Calculated properties

hexagonal SiC (P6_3mc), substitutional Mo on the Si site at a pure-edge threading dislocation (b = a), 4H, Burgers vector b = 1/3⟨11-20⟩, dislocation line ∥ [0001], (1-100) glide plane, most stable core found, one defect every 10.1 Å along the dislocation | HSE06 on r²SCAN geometries (remark: the same calculation in r2SCAN missed its lab check in Si; may not be converged with the cell's size; a better reconstructed core would probably bind less) | binding energy to the dislocation (positive if they attract, charge 0) 3.71 eV